{"compound": "TiMgF6", "space_group": "R-3", "system": "(01-12)-oriented surface, terminated by F over 2 F, from the bulk band edges", "method": "r2SCAN", "ionization energy [eV]": 10.57}